First-principles data

trigonal Ge7Sn (#156) (+3% biaxial (0001) strain at constant perpendicular cell length) was studied in SevenNet-l3i5 (machine-learned potential), where its lowest optical phonon frequency at Γ (imaginary shown as negative) equals 40.94 1/cm.
GaAlN2 (P3m1) (+2% biaxial strain in the (0001) plane, other dimensions held) was studied in PET-OMat-S (machine-learned potential), where its lowest optical phonon frequency at Γ (imaginary shown as negative) equals 187.1 1/cm.
tetragonal MgHgZn2Te4 (#115) was studied in r2SCAN meta-GGA, where its lowest optical phonon frequency at Γ (imaginary shown as negative) equals 26.64 1/cm.
Within PET-OMAD-S (machine-learned potential), monoclinic AlGa5N6 (#8) is found to have a lowest optical phonon frequency at Γ (imaginary shown as negative) of 135.0 1/cm.
Within MACE-MPA-0 (machine-learned potential), orthorhombic NbTa2MoC4 (#35) is found to have a lowest optical phonon frequency at Γ (imaginary shown as negative) of 106.3 1/cm.
Within DFT (PBEsol), trigonal GeSi2 (#156) (-3% strain along [0001], no Poisson relaxation) is found to have a lowest optical phonon frequency at Γ (imaginary shown as negative) of 65.24 1/cm.
Within DFT (PBE), orthorhombic SnGe3O8 (#65) (-4.5% strain along [001], no Poisson relaxation) is found to have a lowest optical phonon frequency at Γ (imaginary shown as negative) of 100.2 1/cm, a relative permittivity ε_r (electronic contribution, averaged over directions) of 4.298 and a direction-averaged n(0) of 2.073.
monoclinic HfRuTi2O8 (#3) was studied in PET-OMat-S (machine-learned potential), where its lowest optical phonon frequency at Γ (imaginary shown as negative) equals 109.7 1/cm.
monoclinic SnSi3O8 (#5) was studied in SevenNet-0 (machine-learned potential), where its lowest optical phonon frequency at Γ (imaginary shown as negative) equals 67.20 1/cm.
Within PET-MAD-S 1.6 (machine-learned potential), rhombohedral ZrGe2N4 (#160) is found to have a lowest optical phonon frequency at Γ (imaginary shown as negative) of 94.41 1/cm.
Within PET-OMat-S+D3(BJ) (machine-learned potential), trigonal Cd4Se3Te (#156) (under uniaxial strain of +1.5% in the [0001] direction) is found to have a lowest optical phonon frequency at Γ (imaginary shown as negative) of 22.57 1/cm.
Within MEAM (force field), alpha-cobalt (#194) (P = 20 GPa) is found to have a lowest optical phonon frequency at Γ (imaginary shown as negative) of 171.1 1/cm.
PtS2 (P-3m1) (+1% biaxial strain in the (0001) plane) was studied in r2SCAN+rVV10 (remark: doubtful: it relaxed to a cell whose proportions differ from the given one's by over 8%), where its lowest optical phonon frequency at Γ (imaginary shown as negative) equals 301.8 1/cm.
Ni2Mo (P63/mmc) was studied in PET-OMat-S (machine-learned potential), where its lowest optical phonon frequency at Γ (imaginary shown as negative) equals 79.72 1/cm.
Within DFT-LDA, trigonal Cd3S2Te (#156) is found to have a lowest optical phonon frequency at Γ (imaginary shown as negative) of 28.77 1/cm.
Within PET-OMAD-S+D3(BJ) (machine-learned potential), monoclinic HfSSe (#12) (under +2.25% shear between [010] and [001]) is found to have a lowest optical phonon frequency at Γ (imaginary shown as negative) of 61.50 1/cm.
3R-tungsten disulfide was studied in optB88-vdW, where its lowest optical phonon frequency at Γ (imaginary shown as negative) equals 286.0 1/cm.
LaLuAl2O6 (Pm) was studied in SevenNet-0+D3(BJ) (machine-learned potential), where its lowest optical phonon frequency at Γ (imaginary shown as negative) equals -163.0 1/cm.
Within PBE+D3(BJ), 1T-tantalum disulfide (under uniaxial strain of +0.5% in the [1-100] direction) is found to have a lowest optical phonon frequency at Γ (imaginary shown as negative) of 226.6 1/cm.
In the lab, ZnS (F-43m) shows a refractive index of 2.26 (infrared ATR crystal). In the lab, ZnS (phase not stated) shows an electronic permittivity of 5.2 (optical dielectric constant). In the lab, ZnS (wurtzite, P63mc) shows a size of the birefringence of 0.004 (single crystal, at 1400 nm). Within DFT (PBEsol), 4H-ZnS (P63mc) is found to have a lowest optical phonon frequency at Γ (imaginary shown as negative) of 56.89 1/cm, a relative permittivity ε_r (electronic contribution, averaged over directions) of 6.031, a direction-averaged n(0) of 2.456 and an optical anisotropy Δn (n_e − n_o) of 0.012.
orthorhombic silver copper sulfide (AgCuS) (#63) was studied in r2SCAN meta-GGA, where its lowest optical phonon frequency at Γ (imaginary shown as negative) equals 27.71 1/cm.
A nanosheet of Ge2SSe was studied in DFT (PBE), where its lowest optical phonon frequency at Γ (imaginary shown as negative) equals 72.11 1/cm.
orthorhombic BiSc2N3 (#71) was studied in PET-MAD-S 1.6+D3(BJ) (machine-learned potential), where its lowest optical phonon frequency at Γ (imaginary shown as negative) equals 98.84 1/cm.
SrZnRuO4 (I4mm) was studied in MACE-MPA-0 (machine-learned potential), where its lowest optical phonon frequency at Γ (imaginary shown as negative) equals -201.4 1/cm.